gaseous AlClBr2, name: dibromochloroaluminium | CCSD(T)//ωB97X-D3(BJ) (remark: not checked against measurements) | EA_vert: 0.23 eV | adiabatic electron affinity EA_ad: 1.46 eV | first VDE of the corresponding monoanion: 2.65 eV